Simulation summary

| Compound | Symmetry | Functional | Remark | Heat of formation [eV per atom] |
|---|---|---|---|---|
| InAuO | Cmme | DFT-PBE | - | -0.32 |
| Hg₃S₂Se | C2, #5 | PBE+D3(BJ) | - | -0.21 |
| TiSiC₂ | P3m1, #156 | optB88-vdW | doubtful: it includes the strain energy of another functional's geometry | -0.26 |
| ordered Mg₀.₅Zn₀.₅S | P4/mmm, #123 | DFT (LDA) | - | -1.17 |